gas-phase ion-pair formation e⁻ + Zr(NMe2)3(SMe) → Zr(NMe2)3⁺ + SMe⁻ + e⁻ / B2GP-PLYP-D3(BJ)//ωB97X-D3(BJ) (remark: not checked against measurements) / thermochemical threshold energy at 0 K: 7.29 eV
the gas-phase dissociative electron attachment e⁻ + SnCl3(OEt) → SnCl3⁻ + OEt / CCSD(T)//ωB97X-D3(BJ) (remark: not checked against measurements; a structure keeps a stray imaginary mode) / thermochemical threshold energy at 0 K: -0.88 eV
gas-phase dissociative ionization e⁻ + Co(CO)(NO)(CNMe) → Co(NO)(CNMe) + CO⁺ + 2 e⁻, CNMe: methyl isocyanide / CCSD(T)//ωB97X-D3(BJ) (remark: not checked against measurements; some of this molecule's thresholds have a large triples correction) / thermochemical threshold energy at 0 K: 15.69 eV
the gas-phase dissociative ionization e⁻ + HfCl2(NMe2)2 → HfCl2(NMe2) + NMe2⁺ (rearranged) + 2 e⁻ / B2GP-PLYP-D3(BJ)//ωB97X-D3(BJ) (remark: not checked against measurements) / thermochemical threshold energy at 0 K: 9.98 eV
gas-phase dissociative electron attachment e⁻ + SeCl(OtBu) → SeCl + OtBu⁻ / B2GP-PLYP-D3(BJ)//ωB97X-D3(BJ) (remark: not checked against measurements) / thermochemical threshold energy at 0 K: 0.62 eV
gas-phase dissociative electron attachment e⁻ + Nb(iPr)F4 → Nb(iPr)F3⁻ (rearranged) + F / r²SCAN-D4//ωB97X-D3(BJ) (remark: not checked against measurements; a ground state's spin is unsure) / thermochemical threshold energy at 0 K: 4.76 eV
the gas-phase dissociative ionization e⁻ + BMe3(SMe2) → BMe2(SMe2)⁺ + CH3 + 2 e⁻ / CCSD(T)//ωB97X-D3(BJ) (remark: not checked against measurements) / thermochemical threshold energy at 0 K: 8.72 eV
gas-phase ion-pair formation e⁻ + RhCp(NCMe) → RhCp⁻ + MeCN⁺ + e⁻, NCMe: acetonitrile / PBE0-D3(BJ)//ωB97X-D3(BJ) (remark: not checked against measurements) / thermochemical threshold energy at 0 K: 12.74 eV
gas-phase dissociative ionization e⁻ + AlMe2(hmds) → AlMe(hmds)⁺ (rearranged) + CH3 + 2 e⁻, hmds: bis(trimethylsilyl)amido / B2GP-PLYP-D3(BJ)//ωB97X-D3(BJ) (remark: not checked against measurements) / thermochemical threshold energy at 0 K: 8.87 eV
gas-phase dissociative ionization e⁻ + PdCl2(tmeda) → PdCl(tmeda) + Cl⁺ + 2 e⁻, tmeda: tetramethylethylenediamine / r²SCAN-D4//ωB97X-D3(BJ) (remark: not checked against measurements) / thermochemical threshold energy at 0 K: 16.58 eV
the gas-phase dissociative ionization e⁻ + AsH(NMe2) → AsH + NMe2⁺ (rearranged) + 2 e⁻ / ωB97M-V//ωB97X-D3(BJ) (remark: not checked against measurements) / thermochemical threshold energy at 0 K: 8.10 eV
gas-phase dissociative electron attachment e⁻ + AsMe2(OiPr) → AsMe2⁻ + OiPr / B2GP-PLYP-D3(BJ)//ωB97X-D3(BJ) (remark: not checked against measurements) / thermochemical threshold energy at 0 K: 2.57 eV
gas-phase dissociative electron attachment e⁻ + B(iPr)3 → B(iPr)2⁻ + iPr / ωB97M-V//ωB97X-D3(BJ) (remark: not checked against measurements) / thermochemical threshold energy at 0 K: 3.87 eV
the gas-phase dissociative ionization e⁻ + WO(NMe2)2 → WO(NMe2) + NMe2⁺ (rearranged) + 2 e⁻ / r²SCAN-D4//ωB97X-D3(BJ) (remark: not checked against measurements) / thermochemical threshold energy at 0 K: 9.97 eV
gas-phase dissociative electron attachment e⁻ + FeCpMe(CO)2 → FeMe(CO)2⁻ + Cp / ωB97M-V//ωB97X-D3(BJ) (remark: not checked against measurements; the double hybrid and the other functionals disagree; spin-contaminated) / thermochemical threshold energy at 0 K: 2.01 eV
electron-impact ion-pair formation from gas-phase WCl$_{5}$(NiPr$_{2}$) giving WCl$_{4}$(NiPr$_{2}$)⁺ and Cl⁻ / r²SCAN-D4//ωB97X-D3(BJ) (remark: not checked against measurements) / thermochemical threshold energy at 0 K: 5.85 eV
the gas-phase dissociative ionization e⁻ + Cu(nacnac)(C2H4) → Cu(C2H4) + nacnac⁺ (rearranged) + 2 e⁻, nacnac: N,N'-dimethyl-2,4-pentanediiminato / PBE0-D3(BJ)//ωB97X-D3(BJ) (remark: not checked against measurements) / thermochemical threshold energy at 0 K: 8.91 eV
dipolar dissociation (DD) of an isolated MgH(NiPr$_{2}$) molecule by electron impact to give MgH⁻ and isomerized NiPr$_{2}$⁺ / PBE0-D3(BJ)//ωB97X-D3(BJ) (remark: not checked against measurements) / thermochemical threshold energy at 0 K: 6.76 eV
the gas-phase dissociative electron attachment e⁻ + MoCl5(OSiMe3) → MoCl4(OSiMe3)⁻ + Cl / B2GP-PLYP-D3(BJ)//ωB97X-D3(BJ) (remark: not checked against measurements) / thermochemical threshold energy at 0 K: -1.69 eV
the gas-phase ion-pair formation e⁻ + HfI(NMe2)2 → HfI(NMe2)⁻ + NMe2⁺ (rearranged) + e⁻ / ωB97M-V//ωB97X-D3(BJ) (remark: not checked against measurements) / thermochemical threshold energy at 0 K: 8.88 eV
electron-impact ion-pair formation from gas-phase Co(OAc)$_{3}$ yielding Co(OAc)$_{2}$⁺ and OAc⁻ / r²SCAN-D4//ωB97X-D3(BJ) (remark: not checked against measurements) / thermochemical threshold energy at 0 K: 7.76 eV
gas-phase dissociative ionization e⁻ + SeMePh → SePh + CH3⁺ + 2 e⁻ / ωB97M-V//ωB97X-D3(BJ) (remark: not checked against measurements) / thermochemical threshold energy at 0 K: 12.21 eV
gas-phase dissociative ionization e⁻ + Ti(MeCp)H3 → Ti(MeCp)H2⁺ (rearranged) + H + 2 e⁻ / r²SCAN-D4//ωB97X-D3(BJ) (remark: not checked against measurements) / thermochemical threshold energy at 0 K: 8.76 eV
the gas-phase dissociative electron attachment e⁻ + BCl2(NC4H8) → BCl(NC4H8)⁻ + Cl, ligand: pyrrolidino / PBE0-D3(BJ)//ωB97X-D3(BJ) (remark: not checked against measurements) / thermochemical threshold energy at 0 K: 4.76 eV
gas-phase dissociative electron attachment e⁻ + CrCp(OH) → Cr(OH) + Cp⁻ / ωB97M-V//ωB97X-D3(BJ) (remark: not checked against measurements) / thermochemical threshold energy at 0 K: 1.51 eV
the gas-phase dissociative ionization e⁻ + Hdmamp → CH3C(CH2)(CH3)OH + NMe2⁺ (rearranged) + 2 e⁻, parent molecule: 1-dimethylamino-2-methyl-2-propanol / CCSD(T)//ωB97X-D3(BJ) / thermochemical threshold energy at 0 K: 9.15 eV
gas-phase dissociative electron attachment e⁻ + CoCp(NMe3) → Co(NMe3)⁻ (as loosely held pieces) + Cp / B2GP-PLYP-D3(BJ)//ωB97X-D3(BJ) (remark: not checked against measurements) / thermochemical threshold energy at 0 K: 3.49 eV
gas-phase dissociative electron attachment e⁻ + AcOtBu → OtBu + CH3CO⁻, parent molecule: tert-butyl acetate / CCSD(T)//ωB97X-D3(BJ) (remark: not checked against measurements) / thermochemical threshold energy at 0 K: 3.81 eV
the gas-phase dissociative ionization e⁻ + SbMe2(NHtBu) → SbMe(NHtBu) + CH3⁺ + 2 e⁻ / B2GP-PLYP-D3(BJ)//ωB97X-D3(BJ) (remark: not checked against measurements) / thermochemical threshold energy at 0 K: 12.14 eV
the gas-phase dissociative ionization e⁻ + AlMe2(iPr-amd) → AlMe2⁺ + iPr-amd + 2 e⁻, iPr-amd: N,N'-diisopropylacetamidinato / r²SCAN-D4//ωB97X-D3(BJ) (remark: not checked against measurements) / thermochemical threshold energy at 0 K: 11.25 eV
the gas-phase dissociative ionization e⁻ + ZrCl3(hfac) → ZrCl3 + hfac⁺ (rearranged) + 2 e⁻, hfac: hexafluoroacetylacetonato / ωB97M-V//ωB97X-D3(BJ) (remark: not checked against measurements) / thermochemical threshold energy at 0 K: 15.04 eV
gas-phase dissociative ionization e⁻ + SeMe(NHtBu) → SeMe + NHtBu⁺ (rearranged) + 2 e⁻ / CCSD(T)//ωB97X-D3(BJ) (remark: not checked against measurements) / thermochemical threshold energy at 0 K: 7.37 eV